{"formula": "YMo₂Ga₂", "sg": "I4/mmm", "xc": "DFT (r2SCAN)", "number of 4p electrons per gallium atom in filled states": 2.3, "normalized first moment of the occupied Ga 4p projected density of states about EF [eV]": -2.79}